Simulation summary

Crystal & Symmetry & Method & ΔE$_{mix}$ vs. R-3m TaMo$_{2}$C$_{2}$ and R-3m CrMo$_{2}$C$_{2}$ [meV atom⁻¹] & ν$_{VRH}$ & Longitudinal sound velocity v$_{l}$ (polycrystalline) [km s⁻¹] & Transverse acoustic velocity v$_{T}$ in polycrystalline form [km s⁻¹] & Debye characteristic temperature from elastic data [K] \\
\hline
C$_{4}$CrMo$_{4}$Ta & P2/m, monoclinic & PBEsol & 16.59 & 0.315 & 6.835 & 3.552 & 528.3 \\